Simulation summary

We ran DFT-PBEsol on KNa2Au3SbP in No. 160 (under biaxial strain of -1.6% in the (0001) plane) and found that its energy relative to the unstrained cell is 2.052 meV/atom and its mean in-plane stress, positive in tension is -0.867 GPa.

When GaAlB2As2P2 in No. 6 is calculated with SCAN (remark: doubtful: it includes the strain energy of another functional's geometry), the formation energy is -0.14 eV per atom.